DFT results

crystal & system & theory & remark & solute-induced change in the work of separation per solute atom in the Rice-Wang model, lowest-energy site on either fracture surface (negative = embrittling) [eV] & change in work of separation per area, solute in the most favourable surface site on either side of the fracture [J/m^2] \\
\hline
Mo (bcc) grain boundary (Σ3, twist, (110) plane) with Cu solute & areal solute density 1/0.84 nm⁻² & r2SCAN & only its sign was checked against measurements & -0.57 & -0.11 \\